Calculated properties

| crystal | space group | theory | result |
|---|---|---|---|
| Ba2SnBiP | P21/m | r²SCAN+rVV10 | cell volume per atom 38.1 Å^3/atom |
| MgFe4Sn6 | I-42m | r2SCAN | density of states at the Fermi level 0.42 per eV per atom |